AlTa (#65) | MS1 | density of states within about 0.2 eV of the Fermi level: 0.348 states/eV per atom | mean Fermi velocity: 5.869 10⁵ m/s
AlPt (#221), in the PtCu lattice | DFT (r2SCAN) | density of states within about 0.2 eV of the Fermi level: 0.297 states/eV per atom | mean Fermi velocity: 10.96 10⁵ m/s
Sc3Ru2Cu (P4/mmm), on the lattice of Ti3Ru2Cu | TPSS | density of states within about 0.2 eV of the Fermi level: 0.548 states/eV per atom
CoMn$_2$Zn (#99), -0.75% equibiaxial strain in (100) | DFT-PBEsol (remark: doubtful) | density of states within about 0.2 eV of the Fermi level: 0.941 states/eV per atom | mean Fermi velocity: 1.450 10⁵ m/s | spin polarisation near the Fermi level: 63.54 % | largest spin moment on one atom: 2.208 μB | energy relative to the unstrained cell: 0.741 meV/atom | mean in-plane stress, positive in tension: -1.292 GPa
CuTi$_4$Zr (#123) | r2SCAN+SOC | density of states within about 0.2 eV of the Fermi level: 0.941 states/eV per atom
CdSe$_2$Zn (#123) | DFT-PBEsol | density of states within about 0.2 eV of the Fermi level: 0.320 states/eV per atom | mean Fermi velocity: 4.150 10⁵ m/s
Br$_6$MoNa$_2$ (#148), uniaxially strained by -3% along [11$\bar{2}$0] | SOGGA | density of states within about 0.2 eV of the Fermi level: 0.607 states/eV per atom | spin polarisation near the Fermi level: 100 % | largest spin moment on one atom: 1.692 μB
AgC$_2$SnTi$_4$ (#187), in the MgTi$_4$SnC$_2$ lattice | DFT-PBEsol | density of states within about 0.2 eV of the Fermi level: 0.630 states/eV per atom